{"compound": "Cu3Ga", "space_group": "P63/mmc, no. 194", "method": "DFT-r2SCAN", "formation energy [eV per atom]": -0.1}
{"compound": "Pnnm RuP2(001) on 4H SiC(10-10)", "method": "r²SCAN+rVV10 with HSE06 band edges", "valence offset (film less substrate) [eV]": 0.915, "conduction offset (film less substrate) [eV]": -1.18}